rhombohedral LiCr$_{2}$WO$_{6}$ (R3) by r2SCAN (remark: the magnetic order is undecided) → magnetization M 0.00 μB per atom
orthorhombic AgIO$_{3}$ (Pnma) by r2SCAN → magnetization M 0.00 μB per atom
monoclinic Be(N$_{3}$)Cl (C2/m) by r2SCAN, of the electrons alone, at long wavelengths → double refraction 0.351, refr. index 1.639
cubic LaLuCd$_{2}$ (Fm-3m) by PBEsol with the coupling to phonons → electronic specific heat coefficient γ 24.45 mJ/(mol K²)